When Li2SrMgP2O8 [No. 147] is calculated with DFT-PBE, the VRH shear modulus G is 52.81 GPa, the Hill-averaged Young's modulus is 132.3 GPa, the elastic tensor component C11 is 167.3 GPa, the elastic tensor component C12 is 60.74 GPa and the elastic tensor component C13 is 51.60 GPa.

We ran WC on Y4Pd4InBi [No. 83] (remark: doubtful: it includes the strain energy of another functional's geometry) and found that its ΔHf is -0.90 eV atom⁻¹.

We ran WC on orthorhombic lanthanum dititanate [No. 36] (-3.6% [010] uniaxial strain) and found that its electron band mass is 1.37 mₑ.

We ran DFT-PBEsol on Hg2Sn2STe3 [No. 47] and found that its density of states within about 0.2 eV of the Fermi energy is 0.376 states/eV per atom.

When Mn2BiCl [No. 187] is calculated with DFT (LDA), the net spin moment is 0.00 μ_B/atom.

When CdSiNSb [No. 156] (under 1.5 GPa pressure) is calculated with DFT-r2SCAN, the volume is 20.8 Å^3/atom.

When TaOS [Cmmm] is calculated with PW91, the density of states within about 0.2 eV of the Fermi energy is 0.481 states/eV per atom.

When Fe5Co3Pt2 [No. 166] is calculated with EAM (force field), the bulk modulus B0 is 227 GPa.

When HgZn2Sn [No. 216] is calculated with PET-OMat-S (machine-learned potential), the ΔHf is 0.19 eV atom⁻¹.

When Ag2Cu2In3Sn [Pmm2] is calculated with DFT-PBE, the volume is 20.3 Å^3/atom.

We ran PBE+U on Cu2Cr3O7 [No. 11] and found that its volume is 11.0 Å^3/atom.

When CSiO4 [P63] is calculated with DFT-PBE, the electron band mass is 0.58 mₑ.

When ZrSSe [No. 187] is calculated with PBE+D3(BJ), the crystal density is 4.920 g/cm^3, the mean nearest-neighbor separation is 2.636 Å, the lattice parameter along the a axis is 3.594 Å and the ⟨dNN⟩ (Zr site, 6-fold coordination) is 2.636 Å.

When TaNbMo2 [No. 47] (strained +3% in shear between [010] and [001]) is calculated with DFT (LDA), the density of states within about 0.2 eV of the Fermi energy is 0.615 states/eV per atom, the Fermi velocity averaged over the Fermi surface is 7.177 10⁵ m/s, the strain energy per atom is 5.066 meV/atom and the τ is 3.551 GPa.

We ran AM05 on RuBiFe2O6 [R3] (at 3 GPa) and found that its net spin moment is 0.10 μ_B/atom.

We ran DFT-PBEsol on Co2Ni2Pd [No. 166] (lattice fixed to that of Co2Ni2Cu) and found that its density of states within about 0.2 eV of the Fermi energy is 1.085 states/eV per atom, its spin polarisation near the Fermi level is -69.84 % and its maximum spin magnetic moment on a single atom is 1.731 μ_B.

We ran DFT-PBE on 2H-LiNbS2 [No. 194] (under 2 GPa pressure) and found that its lowest zone-center optical phonon frequency (negative if imaginary) is 61.67 cm⁻¹, its ε∞ (isotropic average) is 12.09 and its direction-averaged n(0) is 3.477.

We ran PBE+D3(BJ) on Al4Se3S [No. 156] and found that its lowest zone-center optical phonon frequency (negative if imaginary) is 21.93 cm⁻¹.

When Ag2TaSbO6 [No. 148] (strained +5.4% in shear between [1-100] and [0001]) is calculated with LAK (remark: doubtful), the electron band mass is 0.45 mₑ.

When KCo2Mg9 [No. 191] is calculated with LAK, the net spin moment is 0.23 μ_B/atom.

When Re2S3Te [P3m1] is calculated with DFT (LDA) (remark: doubtful: it includes the strain energy of another functional's geometry), the ΔHf is -0.30 eV atom⁻¹.

When SnSi7C8 [No. 8] is calculated with DFT-PBEsol (remark: doubtful), the electron band mass is 0.35 mₑ.

We ran DFT-PBE on Sn5S2SeTe2 [No. 107] (under 3 GPa pressure) and found that its lattice parameter along the a axis is 4.257 Å, its lattice parameter c is 30.51 Å, its crystal density is 5.956 g/cm^3, its mean nearest-neighbor separation is 2.825 Å, its shortest Te nearest-neighbour distance is 2.985 Å and its longest Te–neighbour distance in the first coordination sphere is 3.287 Å.

We ran DFT-PBEsol on AlIn3As4 [No. 215] and found that its volume is 26.6 Å^3/atom.

When WMoSe2Te2 [P3m1] (+2% biaxial strain in the (0001) plane) is calculated with rev-vdW-DF2, the volume is 23.6 Å^3/atom.

When Na2TaNbO6 [No. 25] is calculated with DFT-PBE, the computed Eg^dir is 2.188 eV.

We ran HSE06@PBE on an atomically thin sheet of germanium disulfide (GeS2) (+3% in-plane uniaxial strain perpendicular to the shortest lattice vector, other dimensions fixed) and found that its computed Eg^dir is 2.589 eV.

We ran r2SCAN+rVV10 on Re2O4Cl5 [P1] (+1.5% biaxial strain in the (001) plane) and found that its maximum spin magnetic moment on a single atom is 0.783 μ_B, its strain energy per atom is 0.253 meV/atom and its mean in-plane stress σ∥ (positive = tensile) is 0.272 GPa.

When tantalum pentoxide (Ta2O5) [No. 65] is calculated with DFT-r2SCAN, the lattice parameter along the a axis is 3.845 Å, the lattice constant b is 13.06 Å, the lattice parameter c is 3.865 Å, the crystal density is 7.564 g/cm^3 and the mean nearest-neighbor separation is 1.936 Å. As measured, Ta2O5 (rhombic) has a density of 8.2 g/cm³.

When ZnSnS2 [P4mm] is calculated with rev-vdW-DF2 (remark: doubtful), the lattice parameter c is 3.891 Å.

When Mn3PtF8 [No. 111] (lattice fixed to that of Mn3NiF8) is calculated with DFT-PBEsol, the net spin moment is 0.25 μ_B/atom.

We ran rigid-ion Morse (force field) on Mg2TiGeO6 [No. 146] ((0001) biaxial strain, ε = -0.8%) and found that its volume is 10.1 Å^3/atom.